Simulation summary

Compound  Symmetry  System  Functional  Remark  Mean electron mass [m_e]
MgSn2GeO4  Cm  -  rev-vdW-DF2  -  2.44
Sc2InGa3N6  Pm  -0.75% biaxial strain in the (010) plane  PBEsol  -  0.22
NaCa2LaTi4O12  No. 111  -0.8% biaxial strain in the (100) plane  rev-vdW-DF2  -  0.66
Pb2TiSnO6  No. 123  -  PBEsol  doubtful  0.70
CdHgS2  Cm  +0.5% uniaxial strain along [100]  r²SCAN  -  0.08
Te2Ta2S9  No. 43  -  r²SCAN  -  1.28
LiCuS  P63/mmc  +3% biaxial strain in the (0001) plane, other dimensions held  LDA (VWN)  -  0.11
Ge7Si9  Pm  +2.4% biaxial strain in the (010) plane, other dimensions held  PBEsol  doubtful  0.23
Y2Sc3InN6  P3m1  on the lattice of Y2Sc3GaN6  PBEsol  -  0.30
Zn3Sc2O6  No. 160  on the lattice of Zn3In2O6  PBE  -  0.32
ordered PbHf0.5Ti0.5O3  No. 99  -  r²SCAN+rVV10  doubtful  1.01
NaCrSe2  No. 166  -  LDA  -  0.34